- low-density amorphous InGaZnO₄ (5.53 g/cm³), Ga atom (bonded to 4 O at 1.81 to 1.91 Å), defect-free, quenched sample 6: LAK on r2SCAN geometries (remark: such values missed their lab check; a learned potential made the glass) quadrupole coupling C_Q of ⁷¹Ga 14.6 MHz